Computed values

hybrid DFT (HSE06) predicts that Zn on Si's site next to a vacancy of Si in diamond cubic Si (Fd-3m) (charge -2, spin 1, about C3v symmetry, nucleus: Si with 4 Si at 2.36 to 2.37 Å, 3.98 Å from the atom with the most spin, mean of 6 alike) has a Voronoi spin population of the atom of 0.029 electrons, a spin-up minus spin-down s occupation in the atom's PAW sphere of 0.003 electrons, a p-projected spin magnetization within the atom's PAW sphere of 0.011 electrons and a Nd↑ − Nd↓ in the atom's PAW sphere of 0.001 electrons.